Computed values

RPBE on r2SCAN+rVV10 geometries run on a shorted capacitor of polar (Pca21) Hf0.5Zr0.5O2 (001) between W(110) electrodes, 8 cation planes thick, ordered alloy, bcc W strained to fit the film, abrupt single-domain model, polarization counted from cubic fluorite, with 1/2 O removed for each outermost cation at its top interface, at the top electrode (remark: the same calculation in r2SCAN+rVV10 missed its lab check; includes any change in the interface's bonding) finished: switching-induced shift of the electron injection barrier (P away from minus toward the electrode) = 0.36 eV
PBEsol with a finer k-mesh on r2SCAN+rVV10 geometries run on wurtzite Al0.86Sc0.14N(0001) film sandwiched between N-terminated TaN(111) electrodes under short-circuit conditions, 8 cation planes in the film, cation-ordered with zigzag chains of the minority species, lattice mismatch taken up by straining the rock-salt TaN, sharp-interface monodomain model (remark: the same calculation in r2SCAN+rVV10 missed its lab check; an electrode reconstructed; includes any change in the interface's bonding) finished: switching-induced shift of the electron injection barrier (P away from minus toward the electrode) = 0.07 eV
r2SCAN+rVV10 run on tetragonal P4mm PbTiO3 (001) grown on a SrO-terminated SrRuO3(001) bottom electrode and capped with a Pd(001) top electrode, in short circuit, 17 cation planes thick, ending in TiO2, cubic perovskite SrRuO3 and fcc Pd strained to fit the film, abrupt single-domain model, at the bottom electrode (remark: this method missed its lab check; sensitive to spin; a band edge is near the Fermi level in r2SCAN+rVV10, so carriers may spill into the film; carriers spilled into the film in r2SCAN+rVV10, so barriers and fields reflect a pinned band edge, not the interface; includes any change in the interface's bonding) finished: switching-induced shift of the electron injection barrier (P away from minus toward the electrode) = 1.80 eV, effective charge-screening length l_eff = 0.148 Å
PBEsol on r2SCAN+rVV10 geometries run on (0001)-oriented wurtzite Al0.67Sc0.33N between shorted (111)-oriented platinum electrodes, 8 cation planes thick, ordered alloy with zigzag chains of the rarer cation, fcc Pt strained to fit the film, abrupt single-domain model, with Nb in place of the metal of the electrode's first plane at its top interface, at the top electrode (remark: the same calculation in r2SCAN+rVV10 missed its lab check; an electrode reconstructed; includes any change in the interface's bonding) finished: switching-induced shift of the electron injection barrier (P away from minus toward the electrode) = -0.76 eV
LDA on r2SCAN+rVV10 geometries run on (001)-oriented polar orthorhombic ZrO2 (space group Pca2_1) between short-circuited (110)-oriented niobium electrodes, 8 cation layers thick, bcc Nb strained to match the film, single domain with abrupt interfaces, polarization relative to cubic fluorite (remark: the same calculation in r2SCAN+rVV10 missed its lab check; includes any change in the interface's bonding) finished: switching-induced shift of the electron injection barrier (P away from minus toward the electrode) = 0.16 eV
r2SCAN+rVV10 run on (0001)-oriented wurtzite AlN between shorted (111)-oriented platinum electrodes, 8 cation planes thick, fcc Pt strained to fit the film, abrupt single-domain model, with 2/3 N added for each outermost cation at its top interface, at the top electrode (remark: this method missed its lab check; an electrode reconstructed; includes any change in the interface's bonding) finished: switching-induced shift of the electron injection barrier (P away from minus toward the electrode) = 0.48 eV, effective charge-screening length l_eff = 0.016 Å
PBEsol with a finer k-mesh on r2SCAN+rVV10 geometries run on a shorted capacitor of polar (Pca21) ZrO2 (001) between LaO-ended LaNiO3(001) electrodes, 8 cation planes thick, cubic perovskite LaNiO3 strained to fit the film, abrupt single-domain model, polarization counted from cubic fluorite (remark: the same calculation in r2SCAN+rVV10 missed its lab check; the electrode is strained by up to 5.7%; an electrode reconstructed; includes any change in the interface's bonding) finished: switching-induced shift of the electron injection barrier (P away from minus toward the electrode) = 0.34 eV
spin-polarized r2SCAN+rVV10 on geometries relaxed without spin run on shorted capacitor of wurtzite Al0.67Sc0.33N (0001) on Pt(111) and under Ti(0001), 8 cation planes thick, ordered alloy with zigzag chains of the rarer cation, fcc Pt and hcp Ti strained to fit the film, single domain, at the top electrode (remark: the same calculation in r2SCAN+rVV10 missed its lab check; an electrode reconstructed; an interface reacted; includes any change in the interface's bonding) finished: switching-induced shift of the electron injection barrier (P away from minus toward the electrode) = 0.22 eV
PBEsol on r2SCAN+rVV10 geometries run on a shorted capacitor of tetragonal (P4mm) PbZr0.5Ti0.5O3 (001) between Ni(001) electrodes, 17 cation planes thick, ending in PbO, ordered alloy, fcc Ni strained to fit the film, single domain (remark: the same calculation in r2SCAN+rVV10 missed its lab check; an interface reacted; includes any change in the interface's bonding) finished: switching-induced shift of the electron injection barrier (P away from minus toward the electrode) = 0.17 eV
TASK on r2SCAN+rVV10 geometries run on ferroelectric Pca2_1 Hf0.5Zr0.5O2(001) film sandwiched between Ti-terminated TiN(111) electrodes under short-circuit conditions, 8 cation planes thick, ordered alloy, rock-salt TiN strained to fit the film, abrupt single-domain model, polarization counted from cubic fluorite, with Al in place of the metal of the electrode's first plane at its top interface, at the top electrode (remark: the same calculation in r2SCAN+rVV10 missed its lab check; electrons in the film probably pin an interface's barrier; includes any change in the interface's bonding) finished: switching-induced shift of the electron injection barrier (P away from minus toward the electrode) = 0.69 eV
PBEsol with a finer k-mesh on r2SCAN+rVV10 geometries run on short-circuited CoSi2(001)/Hf0.5Zr0.5O2(001)/CoSi2(001) capacitor with a ferroelectric Pca2_1 film and Si-terminated electrodes, 8 cation planes thick, ordered alloy, fluorite-type CoSi2 strained to fit the film, abrupt single-domain model, polarization counted from cubic fluorite, with 1/2 O removed and 1/2 N added for each outermost cation at its top interface, at the top electrode (remark: the same calculation in r2SCAN+rVV10 missed its lab check; the electrode is strained by up to 5.1%; includes any change in the interface's bonding) finished: switching-induced shift of the electron injection barrier (P away from minus toward the electrode) = -0.54 eV
LDA on r2SCAN+rVV10 geometries run on (0001)-oriented wurtzite Al0.67Sc0.33N between shorted (110)-oriented molybdenum electrodes, 8 cation planes thick, ordered alloy with zigzag chains of the rarer cation, bcc Mo strained to fit the film, single domain, with Ti in place of the metal of the electrode's first plane at its top interface, at the top electrode (remark: the same calculation in r2SCAN+rVV10 missed its lab check; an interface reacted; includes any change in the interface's bonding) finished: switching-induced shift of the electron injection barrier (P away from minus toward the electrode) = -0.26 eV
LDA on r2SCAN+rVV10 geometries run on a shorted capacitor of wurtzite AlN (0001) between Ti-ended TiN(111) electrodes, 8 cation planes thick, rock-salt TiN strained to fit the film, abrupt single-domain model, with 1/3 N added for each outermost cation at its top interface, at the top electrode (remark: the same calculation in r2SCAN+rVV10 missed its lab check; includes any change in the interface's bonding) finished: switching-induced shift of the electron injection barrier (P away from minus toward the electrode) = -0.05 eV
TASK on r2SCAN+rVV10 geometries run on a shorted capacitor of polar (Pca21) ZrO2 (111) between Ag(111) electrodes, 6 cation planes thick, fcc Ag strained to fit the film, abrupt single-domain model, polarization counted from cubic fluorite (remark: the same calculation in r2SCAN+rVV10 missed its lab check; the electrode is strained by up to 6.2%; includes any change in the interface's bonding) finished: switching-induced shift of the electron injection barrier (P away from minus toward the electrode) = 0.55 eV
PBEsol with a finer k-mesh on r2SCAN+rVV10 geometries run on (001)-oriented polar orthorhombic Hf0.5Zr0.5O2 (space group Pca2_1) between short-circuited (110)-oriented molybdenum electrodes, 8 cation planes thick, ordered alloy, bcc Mo strained to fit the film, abrupt single-domain model, polarization counted from cubic fluorite, with Nb in place of the metal of the electrode's first plane at its top interface, at the bottom electrode (remark: the same calculation in r2SCAN+rVV10 missed its lab check; includes any change in the interface's bonding) finished: switching-induced shift of the electron injection barrier (P away from minus toward the electrode) = -0.07 eV
r2SCAN+rVV10 run on short-circuited MoN/wz-Al0.86B0.14N/MoN heterostructure (Mo-terminated electrodes, all layers (0001)-oriented), 8-cation-plane film, minority cations ordered in zigzag chains, NiAs-prototype MoN strained to the film's in-plane lattice, single domain (remark: this method missed its lab check; the electrode is strained by up to 6.4%; an interface reacted; includes any change in the interface's bonding) finished: switching-induced shift of the electron injection barrier (P away from minus toward the electrode) = -0.18 eV, effective charge-screening length l_eff = -0.006 Å
PBEsol with a finer k-mesh on r2SCAN+rVV10 geometries run on short-circuited Pd(001)/PbZr0.5Ti0.5O3(001)/Pd(001) capacitor with a tetragonal P4mm film, 17 cation layers, terminated in PbO, ordered (not random) alloy, fcc Pd strained to fit the film, single domain (remark: the same calculation in r2SCAN+rVV10 missed its lab check; an interface reacted; includes any change in the interface's bonding) finished: switching-induced shift of the electron injection barrier (P away from minus toward the electrode) = -0.19 eV
LDA on r2SCAN+rVV10 geometries run on ferroelectric Pca2_1 Hf0.5Zr0.5O2(001) film sandwiched between O-terminated RuO2(100) electrodes under short-circuit conditions, 8 cation planes thick, ordered alloy, rutile RuO2 strained to fit the film, abrupt single-domain model, polarization counted from cubic fluorite, with 1/2 N added for each outermost cation at its top interface, at the bottom electrode (remark: the same calculation in r2SCAN+rVV10 missed its lab check; sensitive to spin; includes any change in the interface's bonding) finished: switching-induced shift of the electron injection barrier (P away from minus toward the electrode) = 1.50 eV
PBEsol on r2SCAN+rVV10 geometries run on w-ZnO(0001) parallel-plate capacitor (MoSi2(110) plates, shorted, V = 0), t = 8 cation planes, tetragonal MoSi2 electrodes strained to the film, ideal abrupt interfaces, single-domain (remark: the same calculation in r2SCAN+rVV10 missed its lab check; the electrode is strained by up to 5.6%; carriers spilled into the film in r2SCAN+rVV10, so barriers and fields reflect a pinned band edge, not the interface; includes any change in the interface's bonding) finished: switching-induced shift of the electron injection barrier (P away from minus toward the electrode) = -0.70 eV
PBEsol on r2SCAN+rVV10 geometries run on (001)-oriented polar orthorhombic Hf0.5Zr0.5O2 film (space group Pca2_1) between two short-circuited RuAl(110) electrodes, 8 cation planes thick, ordered alloy, CsCl-type RuAl strained to fit the film, abrupt single-domain model, polarization counted from cubic fluorite, with 1/2 O removed and 1/2 N added for each outermost cation at its top interface, at the bottom electrode (remark: the same calculation in r2SCAN+rVV10 missed its lab check; includes any change in the interface's bonding) finished: switching-induced shift of the electron injection barrier (P away from minus toward the electrode) = -0.04 eV
LDA on r2SCAN+rVV10 geometries run on a shorted capacitor of wurtzite GaN (0001) between NbO2-ended SrNbO3(001) electrodes, 8 cation planes thick, cubic perovskite SrNbO3 strained to fit the film, single domain (remark: the same calculation in r2SCAN+rVV10 missed its lab check; an interface reacted; sensitive to the k-mesh; includes any change in the interface's bonding) finished: switching-induced shift of the electron injection barrier (P away from minus toward the electrode) = -0.21 eV
RPBE on r2SCAN+rVV10 geometries run on shorted capacitor of wurtzite Al0.67Sc0.33N (0001) on Mo(110) and under Ti-ended TiN(111), 8 cation planes thick, ordered alloy with zigzag chains of the rarer cation, bcc Mo and rock-salt TiN strained to fit the film, abrupt single-domain model, at the top electrode (remark: the same calculation in r2SCAN+rVV10 missed its lab check; the top electrode is strained by up to 5.6%; includes any change in the interface's bonding) finished: switching-induced shift of the electron injection barrier (P away from minus toward the electrode) = -1.03 eV
PBEsol on r2SCAN+rVV10 geometries run on (111)-oriented polar orthorhombic Hf0.5Zr0.5O2 (space group Pca2_1) between short-circuited (0001)-oriented ruthenium electrodes, 6 cation planes thick, ordered alloy, hcp Ru strained to fit the film, abrupt single-domain model, polarization counted from cubic fluorite, with W in place of the metal of the electrode's first plane at its top interface, at the bottom electrode (remark: the same calculation in r2SCAN+rVV10 missed its lab check; includes any change in the interface's bonding) finished: switching-induced shift of the electron injection barrier (P away from minus toward the electrode) = -0.26 eV
r2SCAN+rVV10 run on shorted capacitor of wurtzite Al0.67Sc0.33N (0001) on Pt(111) and under Au(111), 8 cation planes thick, ordered alloy with zigzag chains of the rarer cation, fcc Pt and fcc Au strained to fit the film, abrupt single-domain model, at the top electrode (remark: this method missed its lab check; includes any change in the interface's bonding) finished: switching-induced shift of the electron injection barrier (P away from minus toward the electrode) = 0.86 eV, effective charge-screening length l_eff = 0.037 Å